Computed values

## gas-phase ion-pair formation e⁻ + MoO2EtCl → MoO2Cl⁻ + C2H5⁺ + e⁻
r2SCAN-D4//ωB97X-D3(BJ) results
remark: not checked against measurements; a ground state's spin is unsure
thermodynamic threshold energy at 0 K: 8.73 eV

## gas-phase dissociative electron attachment e⁻ + MoO2(OMe)2 → MoO(OMe)2⁻ + O
CCSD(T)//ωB97X-D3(BJ) results
remark: not checked against measurements; a large triples correction
thermodynamic threshold energy at 0 K: 5.59 eV

## gas-phase dissociative electron attachment e⁻ + n-C6H14 → CH3CHCH2CH2CH2CH3 + H⁻, parent molecule: hexane
ωB97M-V//ωB97X-D3(BJ) results
remark: not checked against measurements
thermodynamic threshold energy at 0 K: 3.39 eV

## gas-phase electron-impact dissociative ionization e + S$_{2}$Cl$_{2}$ → SSCl⁺ + Cl + 2e, parent molecule: disulfur dichloride
B2GP-PLYP-D3(BJ)//ωB97X-D3(BJ) results
remark: not checked against measurements
thermodynamic threshold energy at 0 K: 11.12 eV

## electron-impact dissociative attachment of Co(O)H$_{2}$ gas forming CoH$_{2}$ and O⁻
PBE0-D3(BJ)//ωB97X-D3(BJ) results
remark: not checked against measurements; the double hybrid and the other functionals disagree; a species has a lower, rearranged form; the neutral has a lower form
thermodynamic threshold energy at 0 K: 1.39 eV

## F atom elimination from NbFCl upon gas-phase electron capture to leave the NbCl⁻ anion
r2SCAN-D4//ωB97X-D3(BJ) results
remark: not checked against measurements; a ground state's spin is unsure
thermodynamic threshold energy at 0 K: 5.25 eV

## gas-phase dissociative ionization e⁻ + CuH(hfac) → Cu(hfac) + H⁺ + 2 e⁻, hfac: hexafluoroacetylacetonato
ωB97M-V//ωB97X-D3(BJ) results
remark: not checked against measurements
thermodynamic threshold energy at 0 K: 15.18 eV

## gas-phase dissociative electron attachment e⁻ + ZrCl3(NHMe) → ZrCl2(NHMe) + Cl⁻
CCSD(T)//ωB97X-D3(BJ) results
remark: not checked against measurements
thermodynamic threshold energy at 0 K: 1.47 eV

## electron-induced dipolar dissociation of gaseous HCOOH into O⁻ and HOCH⁺, parent molecule: formic acid
r2SCAN-D4//ωB97X-D3(BJ) results
remark: not checked against measurements
thermodynamic threshold energy at 0 K: 14.86 eV

## gas-phase ion-pair formation e⁻ + BMe2(PH3) → BMe2⁻ + PH3⁺ + e⁻
ωB97M-V//ωB97X-D3(BJ) results
remark: not checked against measurements
thermodynamic threshold energy at 0 K: 10.65 eV

## VO(NH$_{2}$)⁺ + NH$_{2}$ + 2e⁻ channel in electron ionization of gas-phase VO(NH$_{2}$)$_{2}$
B2GP-PLYP-D3(BJ)//ωB97X-D3(BJ) results
remark: not checked against measurements; spin-contaminated
thermodynamic threshold energy at 0 K: 11.51 eV

## gas-phase dissociative ionization e⁻ + AlH3(SMe2) → AlH2(SMe2)⁺ + H + 2 e⁻
CCSD(T)//ωB97X-D3(BJ) results
remark: not checked against measurements
thermodynamic threshold energy at 0 K: 9.17 eV